First-principles data

According to DFT-PBEsol, a neutral missing P atom (site 4 of 6) in InAl$_{2}$P$_{3}$ (space group P3m1) (relative to the pure elements, supercell of 48 atoms) (remark: doubtful) has a ΔE$_{f}$ of 2.27 eV. At the SOGGA level, neutral antisite In on the Al sublattice (site 2 of 2) in ScIn$_{2}$Al$_{2}$N$_{5}$ (space group Cm) (relative to the pure elements, supercell of 30 atoms) (remark: doubtful: it includes the strain energy of another functional's geometry) shows a ΔE$_{f}$ of 2.74 eV. According to DFT-r2SCAN, a neutral Ga-on-Zn antisite (4-fold site) in Ba2PdZn3Ga4 (space group P-4m2) (30-atom cell, from the pure elements) has a ΔE$_{f}$ of -0.36 eV. According to DFT-r2SCAN, a neutral missing As atom (site 2 of 4) in InAl$_{5}$P$_{2}$As$_{4}$ (space group Pm) (relative to the pure elements, supercell of 24 atoms) has a ΔE$_{f}$ of 3.02 eV.